Calculated properties

When F_O in a-InGaZnO₄ (at an O site originally bonded to In at 2.05 Å, In at 2.06 Å, In at 2.12 Å) is calculated with HISS (remark: a learned potential made the glass; not checked against measurements; one site in one model), the incorporation energy of ½F₂ into the O vacancy (initial charge 0, final charge +1, Fermi energy at the CBM, negative if exothermic) is -4.17 eV and the incorporation energy of ½F₂ into the O vacancy (initial charge +2, final charge +1, Fermi energy at the CBM, negative if exothermic) is -4.42 eV.